Simulation summary

Crystal & Space group & Method & Result \\
\hline
InAlPBi & No. 115 & r2SCAN & elastic stiffness coefficient c$_{44}$ 33.58 GPa; polycrystalline Poisson's ratio ν (Hill average) 0.288; polycrystalline longitudinal sound velocity 4.047 km/s; transverse wave speed c$_{T}$ in a polycrystalline solid 2.208 km/s; θ$_{D}$^el 240.0 K \\
Ti$_{3}$NiRh$_{2}$ & No. 123 & PET-OMat-S (machine-learned potential) & elastic stiffness coefficient c$_{44}$ 52.42 GPa; polycrystalline Poisson's ratio ν (Hill average) 0.383; polycrystalline longitudinal sound velocity 5.471 km/s; transverse wave speed c$_{T}$ in a polycrystalline solid 2.381 km/s; θ$_{D}$^el 328.4 K \\
Hf$_{2}$PdAu$_{3}$ & No. 99 & PET-OMAD-S (machine-learned potential) & elastic stiffness coefficient c$_{44}$ 70.00 GPa; polycrystalline Poisson's ratio ν (Hill average) 0.353 \\
Ba2TaSnO6 & P4/mmm & MACE-MPA-0 (machine-learned potential) & elastic stiffness coefficient c$_{44}$ 66.91 GPa; polycrystalline Poisson's ratio ν (Hill average) 0.210; polycrystalline longitudinal sound velocity 5.131 km/s; transverse wave speed c$_{T}$ in a polycrystalline solid 3.109 km/s; θ$_{D}$^el 414.4 K \\
FeNi5 & P4/mmm & MACE-MPA-0 (machine-learned potential) & elastic stiffness coefficient c$_{44}$ 133.6 GPa; polycrystalline Poisson's ratio ν (Hill average) 0.304; polycrystalline longitudinal sound velocity 6.092 km/s; transverse wave speed c$_{T}$ in a polycrystalline solid 3.235 km/s; θ$_{D}$^el 482.4 K \\
MoZr3Nb2N6 & P-6m2 & PET-MAD-S 1.6 (machine-learned potential) & elastic stiffness coefficient c$_{44}$ 152.2 GPa; polycrystalline Poisson's ratio ν (Hill average) 0.228; polycrystalline longitudinal sound velocity 7.661 km/s; transverse wave speed c$_{T}$ in a polycrystalline solid 4.546 km/s; θ$_{D}$^el 671.0 K \\
HgZn3S2Te2 & P3m1 & MACE-MPA-0 (machine-learned potential) & elastic stiffness coefficient c$_{44}$ 10.39 GPa; polycrystalline Poisson's ratio ν (Hill average) 0.378; polycrystalline longitudinal sound velocity 3.136 km/s; transverse wave speed c$_{T}$ in a polycrystalline solid 1.389 km/s; θ$_{D}$^el 156.8 K \\
YAgS$_{2}$ & No. 164 & HSE06 & elastic stiffness coefficient c$_{44}$ -1.48 GPa \\
Nb$_{3}$NiMo$_{4}$ & No. 123 & PET-OMat-S (machine-learned potential) & elastic stiffness coefficient c$_{44}$ 47.23 GPa; polycrystalline Poisson's ratio ν (Hill average) 0.365; polycrystalline longitudinal sound velocity 5.627 km/s; transverse wave speed c$_{T}$ in a polycrystalline solid 2.595 km/s; θ$_{D}$^el 344.9 K \\
RbKZn$_{2}$As$_{2}$ & No. 164 & PET-OMAD-S (machine-learned potential) & elastic stiffness coefficient c$_{44}$ 15.09 GPa; polycrystalline Poisson's ratio ν (Hill average) 0.227; polycrystalline longitudinal sound velocity 3.997 km/s; transverse wave speed c$_{T}$ in a polycrystalline solid 2.375 km/s; θ$_{D}$^el 261.7 K \\
TaIr$_{5}$Al$_{4}$ & No. 123 & PET-OMAD-S (machine-learned potential) & elastic stiffness coefficient c$_{44}$ 135.6 GPa; polycrystalline Poisson's ratio ν (Hill average) 0.286; polycrystalline longitudinal sound velocity 5.153 km/s; transverse wave speed c$_{T}$ in a polycrystalline solid 2.821 km/s; θ$_{D}$^el 390.4 K \\
AgIn2AsS2 & I-4m2 & SevenNet-0 (machine-learned potential) & elastic stiffness coefficient c$_{44}$ 12.31 GPa; polycrystalline Poisson's ratio ν (Hill average) 0.375; polycrystalline longitudinal sound velocity 3.575 km/s; transverse wave speed c$_{T}$ in a polycrystalline solid 1.598 km/s; θ$_{D}$^el 179.1 K \\